Formula, Space group, Case, Theory, Remark, Result
reaction Ru(CH2CHCHCH2)(PhEt)(g) + 11/3 O3(g) → Ru(s) + PhEt(g) + 4 CO2(g) + 3 H2O(g), -, PhEt: ethylbenzene, ωB97M-V with measured sublimation enthalpies, this method missed its lab check, reaction enthalpy at 298 K -32.51 eV
amorphous Si3N4 with 4.3 × 10¹⁴ F/cm² and 4.3 × 10¹⁴ NH/cm², -, "butanethiol adsorbed, 1.16 nm² cell", transition-state theory on optB88-vdW//r²SCAN+rVV10, not checked against measurements; one patch of a glass that a learned potential made; the slab has a lower form, Arrhenius activation energy of molecular desorption (250 °C) 0.72 eV; log10 of the rate constant of molecular desorption in s⁻¹ (150 °C) 8.1; log10 of the rate constant of molecular desorption in s⁻¹ (250 °C) 9.8; log10 of the rate constant of molecular desorption in s⁻¹ (350 °C) 10.9; log10 of the rate constant of molecular desorption in s⁻¹ (450 °C) 11.7
interstitial hydrogen in amorphous indium gallium zinc oxide (In:Ga:Zn = 10:1:1), -, "177-atom sample no. 5, Fermi level at the conduction band minimum, against ½H2", HSE06, a learned potential made the glass; not checked against measurements; includes a lasting rearrangement of the glass, "formation energy at the most stable site (charge -1, as a hydroxyl beside two trapped electrons) 0.30 eV"
borophosphosilicate glass with three B and two P to 14 Si (modelled as Si28B6P4O75), -, "reaction P-O + HF → P-F + H-O of one molecule with one P-O bond, at one 1.57 Å bond picked for a low transition state and for a low product, with the attacked P bonded to 4 O, and the leaving O to 1 P and 1 Si at an angle of 151° to the bond", r²SCAN+rVV10, this method missed its lab check on reaction energies; the glass is a bond-switching model, "free energy of reaction (each gas at 1 bar, 25 °C) -0.25 eV; free energy of reaction (each gas at 1 bar, 400 °C) 0.32 eV; free energy of reaction (each gas at 1 bar, 900 °C) 1.04 eV"
Ag solute atom at the Σ3 (111) symmetric tilt grain boundary about [1-10] in fcc Cu, -, one solute atom per 0.66 nm², RPBE, only its sign in r2SCAN was checked against measurements, Rice-Wang change in the work of separation per solute atom (negative if embrittling) (solute at its most stable site on either fracture surface) -0.50 eV
"P42/nmc tetragonal HfO2, Al on 6.25% of cation sites, compensating O vacancies on 1.56% of O sites", -, "clamped to the polar phase's (001) plane at +1% biaxial strain, in its own lowest orientation, one quasi-random Hf30Al2O63 cell", r²SCAN+rVV10, "the tetragonal cell is distorted, and is tetragonal only on average", density 9.957 g/cm³; effective polar phonon frequency 249 cm-1
a-In-Zn-O (cation ratio In:Zn = 1:3), -, "In atom (with a share of the trapped electrons; neighbours O at 2.17, 2.22, 2.24 and 2.52 Å; nearest metal Zn at 2.82 Å; 1.39 Å from the defect) at an O vacancy (charge 0; the missing O was bonded to 2 In and 2 Zn; nearest metals In at 1.4 Å, Zn at 2.1 Å, In at 2.7 Å, Zn at 3.2 Å and Zn at 3.3 Å)", r²SCAN ΔSCF, not checked against measurements; a learned potential made the glass; includes a lasting rearrangement of the glass, core-level In 3d binding-energy shift (relative to its element's mean in the defect-free film) -0.24 eV
Ta(NMe2)5 adsorbed on bare monoclinic ZrO2(-111), -, "coverage 0.75 per nm², intact", r²SCAN+rVV10, "partly dissociated, with a bond stretched by over 18%", shortest bond from adsorbate N to surface Zr 2.34 Å; shortest bond from adsorbate Ta to surface O 1.98 Å; largest change in Ta-N bond length on adsorption 0.424 Å; largest change in C-N bond length on adsorption 0.039 Å; largest change in C-H bond length on adsorption -0.015 Å
bare Ru(0001) vs. a-SiO2 (4.1 OH/nm²), -, "initial uptake of bis(cyclopentadienyl)dihydridomolybdenum with no inhibitor, precursor at 10 Pa", transition-state theory on r²SCAN+rVV10 (no better than guessing on published processes), "this method missed its lab check on sticking probabilities; first steps on ideal surfaces, not a film's selectivity; one patch of a glass that a learned potential made; the limits are for a further step that takes 1 s or no time; the slab has a lower form; this approach missed its lab check on selectivity; uptake on Ru(0001) may be too high; uptake on SiO2 may be too high", lower limit of log10 of the uptake rate on Ru(0001) over that on SiO2 (150 °C) 0.0; lower limit of log10 of the uptake rate on Ru(0001) over that on SiO2 (250 °C) 4.7; upper limit of log10 of the uptake rate on Ru(0001) over that on SiO2 (150 °C) 7.5; upper limit of log10 of the uptake rate on Ru(0001) over that on SiO2 (250 °C) 6.9
amorphous In-Ga oxide (In:Ga = 3:1), -, "In atom (with a share of the trapped electrons; neighbours O at 2.11, 2.12 and 2.13 Å; nearest metal Ga at 2.59 Å; 3.33 Å from the defect) at interstitial H (charge -1; as a hydroxyl; nearest metals Ga at 2.5 Å, In at 2.6 Å, In at 2.9 Å, Ga at 3.0 Å and In at 3.1 Å)", LAK ΔSCF on r²SCAN geometries, "not checked against measurements; a learned potential made the glass; metals trap two of the electrons, and in HSE06 such forms are almost never as stable as charge +1; without the cell's charged background, about 0.2 eV higher per unit of positive charge", core-level In 3d binding-energy shift (relative to its element's mean in the defect-free film) -0.33 eV
Si + Pd system (two neutral atoms in free space), -, "lowest electronic state found, positive if the Pd end is positive", scalar-relativistic r²SCAN, -, dipole moment (1.1 Å apart) -0.88 D; dipole moment (1.2 Å apart) -0.57 D; dipole moment (1.3 Å apart) -0.22 D; dipole moment (1.4 Å apart) -1.03 D; dipole moment (1.5 Å apart) -0.69 D; dipole moment (1.6 Å apart) -0.41 D
clean Si(001)-(2×1) apart from the reaction site, -, "reaction Ga(CH3)2* → GaCH3* + CH3* (decomposition of an adsorbed fragment; the group's CH3 moves to a surface Si atom that is three or more bonds from its site, and its Ga atom bonds to a surface Si atom that is two bonds from its site) at the two atoms of one dimer (Si-Ga(CH3)2 and Si-CH3), 2.36 nm² cell", HSE06-D3(BJ)//r²SCAN+rVV10, "not checked against measurements; a state with two lone dangling bonds may have a lower, spin-polarized form", reaction energy -1.14 eV
a-SiO2 with 4.1 F/nm², -, "ligand transfer F* + Si(CH3)4 → CH3* + SiF(CH3)3, which hands CH3 to a top Si atom (originally bonded to 3 O and 1 F), 1.45 nm² cell", transition-state theory on r²SCAN+rVV10, this method missed its lab check on barriers; one patch of a glass that a learned potential made, "log10 of the rate constant of crossing the barrier in s⁻¹ (from the adsorbed state, 150 °C) -18.6; log10 of the rate constant of crossing the barrier in s⁻¹ (from the adsorbed state, 250 °C) -12.7; log10 of the rate constant of crossing the barrier in s⁻¹ (from the adsorbed state, 350 °C) -8.7"
gas-phase dissociation Si(NMe2)(OEt)⁺ → Si(OEt)⁺ + NMe2, -, -, ωB97M-V//ωB97X-D3(BJ), not checked against measurements, dissociation energy at 0 K 1.89 eV
rutile-type TiO2 with 1 Hf substituted for Ti per 8 formula units, -, "(101) film clamped to the lattice of IrO2, space group P-1", PBEsol, not checked against measurements; for one orientation of the dopants, strain energy relative to the stress-free cell 27.7 meV per formula unit; mean in-plane stress (positive if tensile) -6.6 GPa; strain imposed on the film's plane through the basal lattice constant (positive if tensile) -3.42 %; strain imposed on the film's plane through lattice constant c (positive if tensile) 5.98 %
4-atom iridium cluster on the (110) surface of molybdenum, -, unreacted with the surface, RPBE, the same calculation in r2SCAN+rVV10 missed its lab check, energy of the heaped or upright form less the flat-lying form 2.30 eV
a-InGaZnO4 (cooling rate 270 K/ps), -, "24 Zn atoms, defect-free, quenched sample 4", r2SCAN, not checked against measurements; a learned potential made the glass, "mean initial-state Zn 1s binding-energy shift (of the 17 bonded to 4 O, relative to the mean of all) 0.09 eV; mean initial-state Zn 1s binding-energy shift (of the 5 bonded to 5 O, relative to the mean of all) -0.29 eV"
amorphous In-Ga-Zn oxide (In:Ga:Zn = 3:1:1), -, "O atom (bonded to 4 In at 2.20 to 2.26 Å), defect-free, quenched sample 1", r²SCAN with semicore states, such values missed their lab check; a learned potential made the glass, quadrupole coupling C_Q of ¹⁷O 2.44 MHz
baddeleyite-type HfO2, -, "W-for-Hf substitution, charge -2, spin 1, about C1 symmetry, nucleus: O with 2 Hf at 2.01 to 2.04 Å and 1 W at 2.05 Å, 2.05 Å from the atom with the most spin", PBEsol on HSE06 geometries, this charge is never the stable one, isotropic ¹⁷O hyperfine coupling a -2.07 MHz; axial ¹⁷O hyperfine coupling b (A∥ = a + 2b) 3.76 MHz; quadrupole coupling eQVzz/h of ¹⁷O 1.64 MHz; net spin on the atom (in its Voronoi cell) 0.108 electrons
4H-SiC, P63mc, "B on C's site next to interstitial O, 4H polytype, charge +1, Cs symmetry, local vibrational mode: the 4th highest of 4, in a phonon gap", r2SCAN, "its lab check passed, but had no case like this", harmonic wavenumber 655 cm-1; harmonic wavenumber (¹³C in place of ¹²C at a nearby C) 648 cm-1
subsurface O_i in NbSi2(10-12) (Si termination), -, "1.0 O atoms/nm², most stable site up to 2.15 Å deep", rev-vdW-DF2, -, vibrational frequency of O in the fixed host (lowest of three modes) 250 cm⁻¹; vibrational frequency of O in the fixed host (middle of three modes) 316 cm⁻¹; vibrational frequency of O in the fixed host (highest of three modes) 587 cm⁻¹
binding of C3H2O4²⁻ to [Y(H2O)8]³⁺ in water to give [Y(C3H2O4)(H2O)5]⁺ and 3 H2O, -, "ligand, in any protonation state: malonate", r²SCAN-D4/SMD//B3LYP-D4 with 12 explicit outer waters, the same calculation in ωB97M-V/SMD missed its lab check; the method's mean absolute error on like measurements is 1.9 log units, log10 of the binding constant at 25 °C 8.9
GaN, -, "Co-for-Ga substitution, net spin 4 μB at charge 0 and 3 μB at charge -1", DD-r²SCAN + one-dimensional multiphonon theory with HSE06 coupling, "from an extrapolated curve; other routes probably dominate; such values missed their lab check badly, and real capture can be far faster", direct multiphonon capture cross-section at 300 K (hole capture at charge -1) 2e-20 cm²
monoclinic (P21/c) HfO2 with C on 6.25% of the cation sites, -, "stress-free, one quasi-random Hf30C2O64 cell", r²SCAN+rVV10, not checked against measurements, calculated band gap (counting any defect levels) 4.59 eV
bare W(110), -, "reaction BCl3 → BCl2* + Cl* (dissociative adsorption), 1.13 nm² cell", transition-state theory on RPBE//r²SCAN+rVV10, r2SCAN+rVV10 missed its lab check on barriers, "log10 of the rate constant of crossing the barrier in s⁻¹ (from the adsorbed state, 100 °C) 11.4; log10 of the rate constant of crossing the barrier in s⁻¹ (from the adsorbed state, 200 °C) 11.8"
the gas-phase dissociative electron attachment e⁻ + AsCl2(SMe) → AsCl(SMe)⁻ + Cl, -, -, PBE0-D3(BJ)//ωB97X-D3(BJ), not checked against measurements, thermochemical threshold energy at 0 K 1.44 eV
a Si dangling bond (backed by three C) near the interface of SiO2 on the polar faces of 4H-SiC, -, "0.8 Å into the 4H-SiC from interface 1, the Si face, (0001), of 4H-SiC against SiO2, total charge +1, reaction: Si-H + H in a bond of the channel → bare Si + H2", r2SCAN, one path at one site in one model; the H2 is bound to the site; only H's modes are counted; the same calculation in HSE06 missed its lab check, zero-point correction to the forward barrier (with hydrogen) -0.109 eV; zero-point correction to the forward barrier (with deuterium) -0.077 eV; zero-point correction to the reverse barrier (with hydrogen) -0.036 eV; zero-point correction to the reverse barrier (with deuterium) -0.026 eV; zero-point correction to the reaction energy (with hydrogen) -0.073 eV; zero-point correction to the reaction energy (with deuterium) -0.051 eV
"magnesium- and germanium-codoped wurtzite GaN, with 25% and 25% of cation sites occupied, respectively", -, "stress-free, one quasi-random Ga24Mg12Ge12N48 cell", r²SCAN+rVV10, not checked against measurements, electromechanical coupling kt² 2.9 %
AsGa, -, "interstitial Al atom, charge +1, no free-carrier scattering, 1e20 defects/cm³", PBEsol (partly with r²SCAN force constants) + T-matrix and Boltzmann transport, the same calculation in r2SCAN missed its lab check on dopants that give free carriers; the defect's scattering is probably a little low, lattice thermal conductivity at 300 K (free paths limited by boundaries to 20 nm) 4.59 W/(m K); lattice thermal conductivity at 300 K (free paths limited by boundaries to 100 nm) 8.28 W/(m K); lattice thermal conductivity at 300 K (free paths limited by boundaries to 1000 nm) 14.1 W/(m K)
gas-phase ion-pair formation e⁻ + GaBr3(NCMe) → GaBr2(NCMe)⁺ + Br⁻ + e⁻, -, NCMe: acetonitrile, r²SCAN-D4//ωB97X-D3(BJ), not checked against measurements, thermochemical threshold energy at 0 K 6.68 eV
CH3OH adsorbed on Al/Co-terminated CoAl(110), -, -, RPBE//rev-vdW-DF2, the same calculation in rev-vdW-DF2 missed its lab check, "adsorption energy (negative if bound) -0.12 eV; formation energy (against CH4(g), H2O(g) and H2(g)) 1.17 eV"
solid Y(C5HMe4)3 (C5HMe4 has SMILES Cc1c(C)c(C)[cH-]c1C), -, "molecular crystal, space group R-3, 2 formula units per primitive cell", r²SCAN+rVV10//rev-vdW-DF2, the same calculation in rev-vdW-DF2 missed its lab check on differences between like compounds, static sublimation energy (no vibrations) 159.4 kJ/mol; sublimation enthalpy at 298 K 155.1 kJ/mol